Calculated properties

[DFT-PBEsol] orthorhombic Co5Ni (Cmmm): atomic volume = 10.4 A^3/atom
[HISS] triclinic C6H6N4O2 (P-1), biaxially strained by +2% in the (100) plane, cell otherwise fixed: computed band gap = 4.60 eV
[SCAN+rVV10] post-perovskite MgGeO3 (Cmcm), at 2 GPa: electron effective mass = 0.31 mₑ
[TPSS] trigonal CTi2 (P-3m1): D(E) averaged from about 0.2 eV below to about 0.2 eV above EF = 0.789 states/eV per atom, Fermi-surface average of vF = 2.443 10⁵ m/s
[HSE06+D3(BJ)] monoclinic Se (C2/c): computed band gap = 1.27 eV; vs experiment: Se (trigonal): band gap 1.8 eV (300 K, direct)
[DFT-r2SCAN] MnFe5Ni2 (P4/mmm): crystallographic density Dx = 7.921 g/cm3, average nearest-neighbor distance = 2.475 angstrom, unit-cell edge length a = 5.719 angstrom, c-axis lattice parameter = 5.789 angstrom
[DFT-r2SCAN] IrCr2SbO8 (Cmmm), +1.5% uniaxial strain along [001] (remark: doubtful): atomic volume = 10.6 A^3/atom
[DFT-HSE06] hexagonal Ag12Al5Ga (P-62m): computed band gap = 0.00 eV
[DFT-PBEsol] hexagonal AuEu2Sb3Zn2 (P63/mmc), pressurized to 0.5 GPa: computed band gap = 0.00 eV
[r2SCAN+D3(BJ)] rhombohedral AsSe2 (R-3m): crystallographic density Dx = 5.546 g/cm3, average nearest-neighbor distance = 2.601 angstrom, unit-cell edge length a = 3.604 angstrom, c-axis lattice parameter = 37.19 angstrom, mean distance between the arsenic site and the 6 closest atoms = 2.601 angstrom
[GW (G0W0@HSE06)] triclinic As2Cr3O8 (P-1) (remark: not the ground state): computed band gap = 3.94 eV
[DFT-HSE06] rhombohedral F6KP (R-3): electron effective mass = 0.59 mₑ
[CHGNet 0.3.0 (machine-learned potential)] orthorhombic AuIr5 (Cmmm), (100)-plane biaxial strain: +1%: strain energy = 1.880 meV atom⁻¹, half-trace of the in-plane stress tensor (compression negative) = 1.806 GPa
[rev-vdW-DF2] trigonal S6SnVZr (P3m1): crystallographic density Dx = 4.008 g/cm3, average nearest-neighbor distance = 2.512 angstrom, unit-cell edge length a = 3.554 angstrom, c-axis lattice parameter = 17.17 angstrom, mean distance between the tin site and the 6 closest atoms = 2.558 angstrom
[HSE06+BSE] orthorhombic CFN (Pmmn): binding energy of the lowest zero-momentum exciton = 3.718 eV, EX (lowest bright state) = 3.966 eV, RI at 589 nm (incl. excitons) = 1.495
[evGW@r2SCAN] Ba2AgLiTe2F2 (P-4m2), +2.25% shear strain between [001] and [100]: photon energy at which the absorption coefficient reaches 10 μm⁻¹ = 4.316 eV, power reflection coefficient at 589 nm = 14.84 %, optical constant n at 589 nm = 2.253, extinction coefficient k at 589 nm = 0.000, optical constant n at 193 nm = 2.355, extinction coefficient k at 193 nm = 1.960